Relaxed structures from a DFT study of La on Al's site next to La on Al's site in Al2O3 (R-3c)

They can include metastable forms and reference structures, such as a clean host or a free molecule. Learned potentials proposed many of the starting structures, and made any amorphous part.

A periodic cell (Al74La2O114), relaxed in DD-r2SCAN (32.2% exact exchange):
190
Lattice="4.7188 10.8976 -4.2966 7.0782 -9.5354 -4.2966 -11.797 -1.3622 -4.2966" pbc="T T T"
O -0.917 1.365 -11.854
O -0.734 -1.45 -11.846
O 1.632 0.116 -11.817
Al -0.004 0.007 -10.98
Al -0.012 -2.705 -10.501
Al -2.352 1.368 -10.493
Al 2.333 1.381 -10.493
O -3.796 -4.087 -9.651
O 0.865 -4.049 -9.655
O -1.642 -2.826 -9.671
O 3.063 -2.805 -9.685
O -3.99 -1.248 -9.68
O 0.711 -1.243 -9.684
O 5.417 -1.245 -9.661
O -1.46 -0.02 -9.71
O 3.256 0.016 -9.678
O -3.991 1.25 -9.689
O 0.699 1.254 -9.68
O 5.424 1.25 -9.671
O -1.639 2.843 -9.689
O 3.102 2.839 -9.687
O -3.809 4.076 -9.679
O 0.914 4.069 -9.676
O -1.653 5.344 -9.701
O -1.626 -5.323 -9.645
Al -4.709 -5.446 -8.822
Al -0.008 -5.432 -8.821
Al -2.362 -1.363 -8.835
Al 2.345 -1.347 -8.843
Al 7.053 -1.327 -8.814
Al -4.724 2.717 -8.837
Al -0.012 2.722 -8.754
Al 4.717 2.724 -8.831
Al -2.363 6.801 -8.84
Al 2.308 -4.044 -8.354
Al -4.718 0.006 -8.362
Al -0.024 0.007 -8.363
Al 4.721 0 -8.369
Al -2.369 4.082 -8.359
Al 2.36 4.061 -8.36
Al -4.691 -8.184 -8.336
Al -2.369 -4.084 -8.342
Al 9.417 -0.012 -8.336
Al -4.732 8.173 -8.347
O -5.449 -6.721 -7.555
O 4.007 -4.036 -7.551
O 1.648 -0.137 -7.557
O -0.829 1.437 -7.598
O -5.481 1.474 -7.563
O -3.332 2.714 -7.567
O 1.522 2.663 -7.586
O -0.723 4.071 -7.597
O -0.93 -9.517 -7.522
O -3.079 -8.278 -7.515
O -0.732 -6.7 -7.516
O 3.728 -6.28 -7.461
O -3.277 -5.463 -7.522
O 1.365 -5.393 -7.5
O -5.433 -4.219 -7.529
O -0.758 -4.185 -7.499
O -3.084 -2.625 -7.523
O 1.628 -2.604 -7.516
O 6.377 -2.595 -7.512
O -5.616 -1.371 -7.53
O -0.911 -1.385 -7.54
O 8.533 -1.355 -7.49
O 3.81 -1.342 -7.534
O -3.094 -0.142 -7.537
O 6.353 -0.105 -7.517
O 4.036 1.474 -7.537
O 8.722 1.483 -7.55
O 6.188 2.728 -7.545
O -5.451 3.99 -7.517
O 4.005 3.974 -7.518
O 8.723 3.973 -7.548
O -7.8 5.579 -7.515
O -3.095 5.556 -7.521
O 1.653 5.552 -7.538
O -5.649 6.822 -7.516
O -0.936 6.831 -7.536
O -3.117 8.044 -7.518
Al -7.074 -6.814 -6.681
Al -2.366 -6.815 -6.673
Al -4.715 -2.747 -6.689
Al -0.003 -2.729 -6.685
Al 4.742 -2.656 -6.684
Al 9.457 -2.7 -6.654
Al -2.463 1.338 -6.67
Al 2.422 1.31 -6.738
Al -7.073 1.352 -6.686
Al 7.086 1.366 -6.688
Al 4.724 5.444 -6.671
Al -4.742 5.467 -6.684
Al 0.007 5.511 -6.737
Al -2.433 9.521 -6.693
Al 2.224 -6.741 -6.637
Al 2.293 -9.617 -6.216
Al -4.721 -5.47 -6.198
Al -0.05 -5.427 -6.202
Al 4.642 -5.36 -6.181
Al -7.086 -1.388 -6.216
Al -2.347 -1.365 -6.217
Al 2.389 -1.37 -6.211
Al 7.111 -1.361 -6.2
Al -4.732 2.721 -6.207
Al 4.728 2.723 -6.21
Al -9.395 2.766 -6.196
Al -2.374 6.824 -6.221
Al 2.351 6.772 -6.197
Al 7.08 6.787 -6.195
La -0.036 2.701 -5.655
O 3.121 -8.073 -5.48
O 5.6 -6.833 -5.505
O -3.98 1.223 -5.48
O 0.894 -6.802 -5.361
O -1.65 -5.564 -5.367
O 7.817 -5.556 -5.381
O -8.715 -3.997 -5.367
O -4.006 -4.002 -5.374
O 5.463 -3.98 -5.387
O -6.172 -2.745 -5.392
O -1.452 -2.732 -5.36
O 3.293 -2.728 -5.361
O 0.76 -1.581 -5.369
O -8.703 -1.492 -5.351
O -4.013 -1.525 -5.401
O 5.489 -1.496 -5.369
O 3.249 0.044 -5.41
O -6.419 0.093 -5.38
O -1.527 0.098 -5.442
O 1.184 0.957 -5.374
O -8.535 1.372 -5.386
O 5.656 1.366 -5.385
O -6.369 2.618 -5.362
O 3.082 2.606 -5.383
O -2.155 2.74 -5.424
O 5.446 4.196 -5.38
O -4.113 4.278 -5.374
O -1.422 5.465 -5.392
O 3.339 5.484 -5.351
O 5.46 6.714 -5.355
O 0.708 6.83 -5.386
O 3.083 8.28 -5.366
O 3.045 -5.53 -5.293
O 0.709 -4.006 -5.35
O 0.963 4.568 -5.347
O 0.911 9.537 -5.309
Al -4.812 -0.09 -4.594
Al 4.718 -8.173 -4.524
Al -2.377 -4.102 -4.533
Al 2.346 -4.063 -4.506
Al 0.085 -0.159 -4.539
Al -9.408 -0.004 -4.521
Al 4.797 -0.027 -4.541
Al 2.482 4.131 -4.499
Al -2.501 4.247 -4.547
Al 4.721 8.176 -4.524
Al -0.003 -2.78 -4.058
Al -4.733 -2.73 -4.066
Al 4.73 -2.742 -4.056
Al 2.445 1.255 -4.066
Al -7.081 1.374 -4.062
Al 0.062 5.535 -4.065
Al 4.755 5.485 -4.052
Al 2.357 -6.782 -4.033
La -2.422 1.363 -3.499
O -5.592 -1.308 -3.26
O -0.262 1.278 -3.297
O 1.688 2.857 -3.3
O -0.879 4.031 -3.343
O 1.629 -5.342 -3.194
O -0.911 -4.098 -3.207
O 3.809 -4.091 -3.22
O -3.088 -2.908 -3.224
O 1.635 -2.865 -3.208
O -0.724 -1.253 -3.233
O 4.039 -1.283 -3.209
O -3.51 -0.425 -3.215
O 1.569 -0.124 -3.191
O 4.027 1.233 -3.224
O -5.423 1.251 -3.228
O 3.842 4.113 -3.211
O 1.67 5.371 -3.159
Al -2.366 -1.492 -2.352
Al 2.421 -1.434 -2.365
Al 0.117 2.779 -2.348
Al 0.12 -0.01 -1.918
O -1.631 -0.049 -1.209
O 0.922 -1.38 -1.057
O 0.758 1.488 -1.049

A periodic cell (Al74La2O114, charge -1, net moment 1 μB), relaxed in DD-r2SCAN (32.2% exact exchange):
190
Lattice="4.7188 10.8976 -4.2966 7.0782 -9.5354 -4.2966 -11.797 -1.3622 -4.2966" pbc="T T T"
O -0.73 -1.453 -11.84
O 1.645 0.11 -11.798
O -0.918 1.364 -11.841
Al -0.001 0.009 -10.977
Al -0.018 -2.698 -10.501
Al -2.354 1.368 -10.503
Al 2.337 1.383 -10.48
O -3.8 -4.087 -9.654
O -1.651 -2.829 -9.679
O 3.058 -2.793 -9.686
O -3.998 -1.254 -9.69
O 0.713 -1.241 -9.681
O 5.418 -1.242 -9.659
O -1.463 -0.025 -9.72
O 3.262 0.021 -9.67
O -4 1.245 -9.706
O 0.699 1.253 -9.679
O 5.436 1.254 -9.673
O -1.64 2.844 -9.696
O 3.11 2.841 -9.683
O -3.814 4.079 -9.689
O 0.918 4.071 -9.674
O -1.657 5.347 -9.706
O -1.626 -5.324 -9.644
O 0.849 -4.036 -9.65
Al -4.734 2.713 -8.855
Al -4.708 -5.448 -8.821
Al -0.006 -5.433 -8.821
Al -2.369 -1.362 -8.849
Al 2.346 -1.339 -8.835
Al 7.058 -1.319 -8.822
Al 4.723 2.726 -8.832
Al -2.358 6.797 -8.836
Al -0.015 2.722 -8.749
Al -4.729 0.005 -8.373
Al -0.031 0.001 -8.363
Al 4.719 0.007 -8.367
Al 9.426 0.002 -8.354
Al -2.377 4.077 -8.363
Al 2.358 4.057 -8.356
Al -4.681 -8.189 -8.315
Al -2.368 -4.089 -8.345
Al 2.295 -4.035 -8.348
Al -4.725 8.172 -8.339
O 4.001 -4.018 -7.56
O -0.916 -1.405 -7.567
O -3.107 -0.154 -7.569
O -0.845 1.429 -7.625
O -5.497 1.474 -7.584
O 8.718 1.484 -7.55
O -3.356 2.7 -7.619
O 1.522 2.657 -7.597
O -0.732 4.081 -7.618
O -0.919 -9.516 -7.514
O -3.067 -8.273 -7.49
O -5.443 -6.719 -7.547
O -0.73 -6.699 -7.518
O 3.729 -6.26 -7.463
O -3.274 -5.462 -7.52
O 1.364 -5.392 -7.498
O -5.433 -4.221 -7.531
O -0.758 -4.187 -7.5
O -3.094 -2.635 -7.528
O 1.624 -2.597 -7.51
O 6.375 -2.593 -7.511
O -5.618 -1.373 -7.532
O 3.806 -1.334 -7.531
O 8.534 -1.349 -7.499
O 1.64 -0.132 -7.548
O 6.351 -0.104 -7.522
O 4.029 1.477 -7.533
O 6.179 2.729 -7.542
O -5.456 3.996 -7.522
O 4.002 3.976 -7.518
O 8.724 3.976 -7.545
O -7.802 5.579 -7.517
O -3.099 5.555 -7.518
O 1.654 5.553 -7.535
O -5.649 6.822 -7.513
O -0.933 6.829 -7.534
O -3.108 8.047 -7.513
Al -7.075 -6.815 -6.683
Al -2.358 -6.81 -6.666
Al -4.723 -2.75 -6.688
Al -0.009 -2.726 -6.682
Al 4.735 -2.652 -6.685
Al 9.453 -2.698 -6.659
Al -2.475 1.327 -6.707
Al 2.406 1.322 -6.721
Al -7.068 1.353 -6.685
Al 7.085 1.366 -6.696
Al 4.721 5.444 -6.675
Al -4.751 5.472 -6.683
Al 0.009 5.5 -6.731
Al -2.413 9.529 -6.687
Al 2.248 -6.754 -6.647
Al 2.323 -9.587 -6.228
Al -4.721 -5.474 -6.196
Al -0.04 -5.428 -6.203
Al 4.653 -5.371 -6.187
Al -7.081 -1.383 -6.209
Al -2.364 -1.395 -6.237
Al 2.376 -1.361 -6.199
Al 7.107 -1.363 -6.208
Al -4.718 2.728 -6.218
Al 4.72 2.72 -6.212
Al -9.393 2.762 -6.196
Al -2.374 6.828 -6.218
Al 2.35 6.785 -6.197
Al 7.078 6.786 -6.2
La -0.095 2.705 -5.648
O 5.612 -6.827 -5.479
O -1.556 0.029 -5.503
O -3.995 1.213 -5.528
O -2.248 2.823 -5.54
O 3.102 -8.057 -5.44
O 0.897 -6.799 -5.366
O -1.645 -5.565 -5.367
O 7.825 -5.555 -5.368
O -8.71 -4.003 -5.363
O -4.006 -4.007 -5.373
O 0.712 -4.001 -5.351
O 5.463 -3.98 -5.39
O -6.172 -2.748 -5.389
O -1.455 -2.749 -5.371
O 3.29 -2.723 -5.359
O 0.746 -1.568 -5.365
O -4.019 -1.533 -5.405
O 5.486 -1.496 -5.371
O 3.244 0.047 -5.408
O -6.408 0.093 -5.374
O 1.174 0.968 -5.35
O -8.524 1.373 -5.376
O 5.649 1.36 -5.389
O -6.364 2.622 -5.368
O 3.08 2.608 -5.378
O 5.439 4.197 -5.386
O -4.151 4.302 -5.37
O -1.425 5.474 -5.386
O 3.334 5.485 -5.351
O 5.458 6.712 -5.357
O 0.707 6.838 -5.39
O 3.086 8.283 -5.372
O 3.053 -5.524 -5.292
O -8.69 -1.496 -5.335
O 0.957 4.577 -5.329
O 0.912 9.545 -5.32
Al -4.782 -0.077 -4.585
Al -2.531 4.264 -4.56
Al 4.72 -8.17 -4.539
Al -2.374 -4.104 -4.532
Al 2.347 -4.066 -4.508
Al 0.052 -0.127 -4.529
Al -9.388 -0.004 -4.499
Al 4.788 -0.028 -4.537
Al 2.469 4.127 -4.498
Al 4.718 8.171 -4.522
Al -0.003 -2.768 -4.059
Al -4.729 -2.727 -4.065
Al 4.732 -2.745 -4.06
Al -7.071 1.376 -4.063
Al 0.058 5.53 -4.059
Al 4.749 5.482 -4.055
Al 2.363 -6.79 -4.045
Al 2.428 1.249 -4.046
La -2.312 1.43 -3.646
O -5.571 -1.303 -3.257
O 1.698 2.86 -3.271
O -0.886 4.015 -3.335
O 1.629 -5.347 -3.198
O -0.909 -4.097 -3.21
O 3.811 -4.09 -3.223
O -3.084 -2.898 -3.228
O 1.639 -2.871 -3.205
O -0.721 -1.262 -3.233
O 4.052 -1.29 -3.204
O -3.48 -0.37 -3.225
O 1.606 -0.15 -3.185
O 4.026 1.231 -3.218
O -5.431 1.256 -3.229
O 3.84 4.115 -3.21
O 1.667 5.375 -3.151
O -0.198 1.212 -3.121
Al -2.362 -1.459 -2.37
Al 2.436 -1.445 -2.361
Al 0.126 2.761 -2.316
Al 0.137 -0.016 -1.867
O -1.625 -0.073 -1.163
O 0.935 -1.391 -1.041
O 0.784 1.487 -0.975

A periodic cell (Al74La2O114, charge +1, net moment 1 μB), relaxed in r2SCAN:
190
Lattice="4.7594 10.9914 -4.332 7.1392 -9.6175 -4.332 -11.8986 -1.3739 -4.332" pbc="T T T"
O -0.925 1.375 -11.951
O -0.742 -1.464 -11.944
O 1.648 0.118 -11.914
Al -0.004 0.004 -11.077
Al -0.014 -2.731 -10.585
Al -2.374 1.376 -10.577
Al 2.354 1.39 -10.577
O 3.089 -2.83 -9.762
O -4.027 -1.262 -9.762
O 0.717 -1.254 -9.762
O -1.474 -0.022 -9.788
O 3.285 0.015 -9.757
O -4.027 1.256 -9.769
O 0.705 1.265 -9.757
O -1.655 2.866 -9.769
O 3.121 2.86 -9.755
O -3.841 4.112 -9.762
O -1.665 5.387 -9.776
O -1.642 -5.371 -9.723
O -3.831 -4.125 -9.729
O 0.876 -4.086 -9.733
O -1.657 -2.855 -9.75
O 5.465 -1.261 -9.74
O 5.47 1.259 -9.749
O 0.919 4.106 -9.749
Al -4.751 -5.494 -8.895
Al -0.012 -5.477 -8.892
Al -2.385 -1.383 -8.915
Al 2.367 -1.356 -8.918
Al 7.113 -1.353 -8.888
Al -4.76 2.739 -8.926
Al 4.756 2.746 -8.903
Al -2.385 6.862 -8.916
Al -0.015 2.746 -8.845
Al -4.727 -8.255 -8.396
Al -2.393 -4.122 -8.406
Al 2.314 -4.072 -8.42
Al -4.769 -0.005 -8.442
Al -0.021 -0.003 -8.439
Al 4.763 -0.004 -8.435
Al 9.494 -0.024 -8.394
Al -2.394 4.125 -8.438
Al 2.38 4.1 -8.423
Al -4.77 8.245 -8.414
O -0.842 1.446 -7.671
O -0.932 -9.599 -7.584
O -3.102 -8.35 -7.574
O -5.496 -6.781 -7.616
O -0.737 -6.759 -7.574
O -3.307 -5.511 -7.58
O 1.378 -5.44 -7.561
O -5.482 -4.256 -7.588
O -0.765 -4.222 -7.559
O 4.028 -4.074 -7.602
O -3.111 -2.647 -7.581
O 1.636 -2.621 -7.577
O 6.427 -2.629 -7.575
O -5.667 -1.385 -7.593
O -0.925 -1.392 -7.598
O 3.839 -1.354 -7.593
O 8.602 -1.378 -7.551
O -3.134 -0.152 -7.604
O 1.658 -0.13 -7.612
O 6.407 -0.112 -7.58
O -5.514 1.484 -7.611
O 4.071 1.486 -7.598
O 8.797 1.491 -7.612
O -3.355 2.74 -7.632
O 1.519 2.688 -7.632
O 6.241 2.749 -7.606
O -5.495 4.03 -7.581
O 4.038 4.006 -7.576
O 8.796 4.004 -7.609
O -0.737 4.09 -7.648
O -7.868 5.624 -7.575
O -3.123 5.605 -7.585
O 1.664 5.596 -7.594
O -5.699 6.883 -7.578
O -0.944 6.881 -7.595
O -3.141 8.113 -7.58
O 3.766 -6.347 -7.525
Al -2.484 1.322 -6.786
Al 2.452 1.326 -6.795
Al 7.146 1.372 -6.751
Al 0.007 5.55 -6.791
Al -7.135 -6.873 -6.744
Al -2.387 -6.873 -6.728
Al 2.24 -6.801 -6.692
Al -4.757 -2.769 -6.747
Al -0.008 -2.751 -6.742
Al 4.78 -2.681 -6.737
Al 9.536 -2.731 -6.71
Al -7.133 1.367 -6.739
Al -4.78 5.527 -6.743
Al 4.762 5.49 -6.727
Al -2.453 9.602 -6.748
Al -7.141 -1.398 -6.264
Al -2.368 -1.384 -6.264
Al 2.408 -1.389 -6.265
Al 4.771 2.747 -6.258
Al -4.795 2.788 -6.283
Al -2.394 6.882 -6.272
Al 2.315 -9.706 -6.246
Al -4.76 -5.514 -6.247
Al -0.051 -5.472 -6.248
Al 4.676 -5.413 -6.211
Al 7.169 -1.379 -6.248
Al -9.472 2.788 -6.242
Al 2.372 6.827 -6.245
Al 7.138 6.849 -6.244
La -0.087 2.697 -5.725
O 5.645 -6.896 -5.553
O 3.15 -8.149 -5.525
O 3.253 0.048 -5.452
O -1.552 0.118 -5.488
O -3.988 1.284 -5.539
O -2.219 2.743 -5.462
O 0.901 -6.864 -5.406
O -1.665 -5.612 -5.408
O 7.884 -5.604 -5.425
O -8.79 -4.03 -5.413
O -4.039 -4.029 -5.417
O 0.714 -4.034 -5.394
O 5.507 -4.017 -5.43
O -6.221 -2.766 -5.433
O -1.465 -2.752 -5.399
O 3.318 -2.752 -5.403
O 0.763 -1.579 -5.417
O -8.773 -1.501 -5.396
O -4.046 -1.52 -5.442
O 5.529 -1.51 -5.414
O -6.448 0.104 -5.426
O 1.193 0.999 -5.411
O -8.6 1.382 -5.428
O 5.699 1.374 -5.427
O -6.421 2.646 -5.407
O 3.115 2.624 -5.422
O 5.495 4.229 -5.419
O -4.139 4.315 -5.419
O 0.948 4.559 -5.392
O -1.444 5.498 -5.436
O 3.36 5.522 -5.396
O 5.503 6.768 -5.398
O 0.713 6.862 -5.427
O 3.109 8.348 -5.408
O 0.922 9.608 -5.351
O 3.066 -5.582 -5.336
Al 4.759 -8.247 -4.553
Al -2.397 -4.137 -4.57
Al 0.079 -0.161 -4.571
Al -4.852 -0.096 -4.596
Al -9.486 -0.004 -4.558
Al 4.828 -0.032 -4.578
Al -2.531 4.31 -4.551
Al 4.762 8.244 -4.562
Al 2.365 -4.097 -4.544
Al 2.497 4.158 -4.539
Al 2.373 -6.84 -4.059
Al -4.775 -2.761 -4.096
Al -0.004 -2.805 -4.087
Al 4.769 -2.767 -4.085
Al 2.47 1.285 -4.08
Al -7.142 1.39 -4.09
Al 4.792 5.531 -4.084
Al 0.062 5.568 -4.094
La -2.424 1.361 -3.466
O -0.898 4.054 -3.381
O -5.633 -1.321 -3.281
O -0.732 -1.259 -3.26
O -5.459 1.259 -3.263
O -0.261 1.296 -3.334
O 1.705 2.878 -3.319
O 1.64 -5.387 -3.219
O -0.922 -4.134 -3.232
O 3.84 -4.127 -3.247
O -3.117 -2.934 -3.247
O 1.647 -2.885 -3.235
O 4.072 -1.291 -3.238
O -3.536 -0.425 -3.235
O 1.578 -0.115 -3.22
O 4.067 1.245 -3.244
O 3.876 4.145 -3.237
O 1.683 5.408 -3.19
Al -2.384 -1.514 -2.366
Al 2.443 -1.444 -2.388
Al 0.121 2.808 -2.365
Al 0.126 -0.013 -1.921
O -1.644 -0.046 -1.225
O 0.933 -1.392 -1.066
O 0.764 1.503 -1.059

A periodic cell (Al74La2O114), relaxed in r2SCAN:
190
Lattice="4.7594 10.9914 -4.332 7.1392 -9.6175 -4.332 -11.8986 -1.3739 -4.332" pbc="T T T"
O -0.925 1.376 -11.951
O -0.741 -1.463 -11.943
O 1.646 0.117 -11.914
Al -0.004 0.007 -11.073
Al -0.012 -2.729 -10.585
Al -2.373 1.38 -10.577
Al 2.354 1.392 -10.577
O -1.656 -2.851 -9.75
O 3.089 -2.83 -9.764
O -4.025 -1.259 -9.759
O 0.717 -1.254 -9.763
O -1.472 -0.02 -9.79
O 3.285 0.016 -9.758
O -4.026 1.26 -9.769
O 0.705 1.265 -9.759
O 5.471 1.261 -9.751
O -1.653 2.867 -9.768
O 3.129 2.864 -9.767
O -3.842 4.112 -9.758
O 0.923 4.105 -9.755
O -1.667 5.39 -9.781
O -1.64 -5.369 -9.724
O -3.829 -4.122 -9.73
O 0.873 -4.085 -9.734
O 5.464 -1.256 -9.74
Al -4.75 -5.493 -8.896
Al -0.008 -5.48 -8.895
Al -2.382 -1.374 -8.91
Al 2.366 -1.358 -8.917
Al 7.114 -1.339 -8.89
Al -4.765 2.74 -8.912
Al 4.758 2.747 -8.906
Al -2.383 6.859 -8.915
Al -0.012 2.746 -8.827
Al -4.731 -8.255 -8.402
Al -2.389 -4.12 -8.408
Al 2.328 -4.078 -8.421
Al -4.759 0.006 -8.43
Al -0.025 0.006 -8.43
Al 4.762 0 -8.436
Al 9.498 -0.013 -8.402
Al -2.39 4.117 -8.426
Al 2.381 4.097 -8.427
Al -4.772 8.244 -8.414
O -0.835 1.449 -7.661
O -0.731 4.105 -7.66
O -0.938 -9.6 -7.585
O -3.105 -8.349 -7.576
O -5.495 -6.779 -7.616
O -0.739 -6.758 -7.578
O -3.305 -5.51 -7.584
O 1.378 -5.441 -7.562
O -5.48 -4.255 -7.591
O -0.764 -4.222 -7.56
O 4.041 -4.073 -7.614
O -3.11 -2.647 -7.585
O 1.642 -2.626 -7.578
O 6.432 -2.618 -7.574
O -5.665 -1.383 -7.593
O -0.919 -1.397 -7.603
O 3.843 -1.354 -7.595
O 8.606 -1.368 -7.551
O -3.121 -0.143 -7.6
O 1.662 -0.137 -7.618
O 6.408 -0.106 -7.579
O -5.529 1.487 -7.626
O 4.07 1.487 -7.599
O 8.797 1.496 -7.612
O -3.361 2.738 -7.629
O 1.534 2.688 -7.649
O 6.241 2.751 -7.607
O -5.497 4.024 -7.579
O 4.04 4.008 -7.58
O 8.798 4.007 -7.609
O -7.867 5.627 -7.576
O -3.122 5.605 -7.583
O 1.667 5.6 -7.599
O -5.697 6.88 -7.577
O -0.944 6.889 -7.598
O -3.143 8.114 -7.58
O 3.764 -6.337 -7.521
Al 2.441 1.324 -6.796
Al 0.006 5.555 -6.794
Al -2.453 9.604 -6.75
Al -7.134 -6.872 -6.738
Al -2.386 -6.873 -6.73
Al 2.245 -6.801 -6.693
Al -4.756 -2.77 -6.747
Al -0.003 -2.752 -6.742
Al 4.783 -2.681 -6.742
Al 9.538 -2.724 -6.711
Al -2.483 1.349 -6.727
Al -7.134 1.364 -6.744
Al 7.147 1.378 -6.746
Al -4.782 5.513 -6.741
Al 4.764 5.491 -6.727
Al 2.315 -9.698 -6.264
Al -0.049 -5.473 -6.251
Al -7.148 -1.399 -6.265
Al -2.368 -1.378 -6.267
Al 2.41 -1.382 -6.26
Al -4.774 2.745 -6.257
Al 4.768 2.746 -6.259
Al -2.394 6.883 -6.27
Al -4.761 -5.517 -6.246
Al 4.684 -5.409 -6.229
Al 7.172 -1.374 -6.249
Al -9.476 2.79 -6.245
Al 2.37 6.832 -6.246
Al 7.14 6.846 -6.244
La -0.037 2.724 -5.706
O 3.147 -8.143 -5.523
O 5.649 -6.891 -5.548
O 3.274 0.045 -5.453
O -1.543 0.098 -5.488
O -4.012 1.237 -5.526
O -2.169 2.763 -5.47
O 0.903 -6.86 -5.406
O -1.664 -5.611 -5.411
O 7.885 -5.604 -5.425
O -8.791 -4.031 -5.412
O -4.04 -4.035 -5.419
O 0.715 -4.04 -5.394
O 5.509 -4.015 -5.431
O -6.224 -2.769 -5.436
O -1.465 -2.755 -5.404
O 3.321 -2.752 -5.405
O 0.765 -1.592 -5.415
O -8.777 -1.505 -5.394
O -4.048 -1.537 -5.445
O 5.535 -1.51 -5.414
O -6.473 0.094 -5.424
O 1.192 0.969 -5.417
O -8.608 1.384 -5.43
O 5.704 1.377 -5.43
O -6.424 2.641 -5.407
O 3.109 2.628 -5.426
O 5.493 4.232 -5.424
O -4.146 4.314 -5.419
O 0.968 4.603 -5.39
O -1.435 5.512 -5.436
O 3.366 5.53 -5.396
O 5.506 6.771 -5.399
O 0.714 6.887 -5.43
O 3.109 8.351 -5.411
O 0.92 9.619 -5.353
O 3.071 -5.578 -5.336
Al 4.759 -8.244 -4.564
Al -2.397 -4.137 -4.572
Al 0.082 -0.159 -4.579
Al -4.851 -0.088 -4.634
Al -9.489 -0.004 -4.56
Al 4.837 -0.028 -4.581
Al -2.52 4.282 -4.585
Al 4.761 8.247 -4.563
Al 2.367 -4.098 -4.545
Al 2.501 4.165 -4.538
Al 2.378 -6.84 -4.064
Al -4.774 -2.753 -4.098
Al -0.003 -2.804 -4.09
Al 4.771 -2.766 -4.087
Al 2.464 1.267 -4.097
Al -7.142 1.386 -4.093
Al 4.796 5.532 -4.083
Al 0.063 5.58 -4.095
La -2.442 1.376 -3.533
O -0.887 4.069 -3.368
O -3.114 -2.931 -3.251
O -5.638 -1.318 -3.286
O -0.729 -1.265 -3.26
O -5.47 1.261 -3.254
O -0.268 1.287 -3.321
O 1.702 2.881 -3.326
O 1.643 -5.388 -3.219
O -0.919 -4.134 -3.233
O 3.842 -4.126 -3.247
O 1.65 -2.889 -3.235
O 4.074 -1.294 -3.235
O -3.538 -0.424 -3.241
O 1.581 -0.124 -3.217
O 4.061 1.243 -3.25
O 3.874 4.148 -3.238
O 1.685 5.417 -3.186
Al -2.385 -1.502 -2.373
Al 2.441 -1.446 -2.387
Al 0.116 2.803 -2.37
Al 0.12 -0.01 -1.931
O -1.644 -0.051 -1.218
O 0.93 -1.391 -1.066
O 0.764 1.502 -1.058
